{"formula": "cubic ReO3", "case": "vanadium-for-Re substitution, 1 in 8", "xc": "PBE", "remark": "doubtful: the k-mesh, or the interpolation on it, may be too coarse", "density of states within about 0.4 eV of the Fermi level [states/eV per atom]": 0.220}
{"formula": "TaNbC", "sg": "P2/m", "xc": "vdW-DF-cx", "density of states within about 0.4 eV of the Fermi level [states/eV per atom]": 0.388}
{"formula": "TiZrCN", "sg": "R3m", "case": "Sn-for-Ti substitution (Sn_Ti), 25% Sn", "xc": "LDA", "density of states within about 0.4 eV of the Fermi level [states/eV per atom]": 0.301}
{"formula": "TiVI6", "sg": "P-31m", "xc": "PBE+D3(BJ)", "density of states within about 0.4 eV of the Fermi level [states/eV per atom]": 0.673, "spin polarisation near the Fermi level [%]": 49.26, "largest spin moment on one atom [μB]": 2.102}
{"formula": "GeSi4C", "sg": "P3m1", "case": "neutral C vacancy (V_C), 24-atom cell", "xc": "r2SCAN", "remark": "doubtful", "density of states within about 0.4 eV of the Fermi level [states/eV per atom]": 0.139}
{"formula": "Fe8Co5Ni3", "sg": "P2/m", "xc": "PBEsol", "density of states within about 0.4 eV of the Fermi level [states/eV per atom]": 0.990, "spin polarisation near the Fermi level [%]": -54.55, "largest spin moment on one atom [μB]": 2.656}
{"formula": "Si4Ge3C", "sg": "P-43m", "case": "neutral Si-on-Ge antisite, 32-atom cell", "xc": "RPBE", "density of states within about 0.4 eV of the Fermi level [states/eV per atom]": 0.077}
{"formula": "Cu", "case": "neutral interstitial N (N_i), 27-atom cell", "xc": "r2SCAN", "density of states within about 0.4 eV of the Fermi level [states/eV per atom]": 0.297}
{"formula": "Chevrel-phase Mo6SnS8", "case": "Cl-for-S substitution (Cl_S) (3-fold site), 1 in 16", "xc": "r2SCAN", "remark": "doubtful", "density of states within about 0.4 eV of the Fermi level [states/eV per atom]": 0.394}
{"formula": "CoCuSn2", "sg": "P-3m1", "case": "neutral Sn on the Cu site (Sn_Cu), 36-atom cell", "xc": "r2SCAN", "density of states within about 0.4 eV of the Fermi level [states/eV per atom]": 0.549}
{"formula": "B2NAs", "sg": "P1", "xc": "rVV10", "density of states within about 0.4 eV of the Fermi level [states/eV per atom]": 0.166}
{"formula": "Si3C", "sg": "R3m", "case": "B-for-C substitution (B_C), 25% B", "xc": "r2SCAN", "remark": "doubtful", "density of states within about 0.4 eV of the Fermi level [states/eV per atom]": 0.120}
{"formula": "AuBe5-type ZrNi5", "sg": "F-43m", "case": "Y-for-Zr substitution (Y_Zr), 1 in 4", "xc": "PBE", "remark": "doubtful", "density of states within about 0.4 eV of the Fermi level [states/eV per atom]": 1.204, "spin polarisation near the Fermi level [%]": -23.71, "net spin moment of the cell [μB]": 3.005}
{"formula": "HfSSe", "sg": "P-6m2", "case": "neutral S self-interstitial (S_i), 24-atom cell", "xc": "rev-vdW-DF2", "density of states within about 0.4 eV of the Fermi level [states/eV per atom]": 0.167}
{"formula": "AuCuAl4", "sg": "I422", "case": "neutral Cu on the Al site (Cu_Al), 24-atom cell", "xc": "PBEsol", "density of states within about 0.4 eV of the Fermi level [states/eV per atom]": 0.361}
{"formula": "ordered W0.75Mo0.25Si2", "sg": "P2/m", "case": "neutral W vacancy (V_W) (site 1 of 2), 24-atom cell", "xc": "r²SCAN+D3(BJ)", "density of states within about 0.4 eV of the Fermi level [states/eV per atom]": 0.091}